Simulation summary

## amorphous InGaZnO4 (a-InGaZnO4), O atom (neighbours Ga at 1.87 Å (which has 5 O), Zn at 1.92 Å (4 O), Zn at 1.96 Å (4 O); 2.66 Å from the defect) at an O vacancy holding two H (charge +1; as two H on metals; the missing O was bonded to 1 Ga and 2 Zn; nearest metals Zn at 1.7 Å, Zn at 2.6 Å, Ga at 3.5 Å, Zn at 3.5 Å and Zn at 3.5 Å)
LAK on r2SCAN geometries results
remark: a learned potential made the glass; this form is never the stable one in HSE06
s-orbital spin population in the atom's PAW sphere: 0.004 electrons
p-orbital spin population in the atom's PAW sphere: 0.071 electrons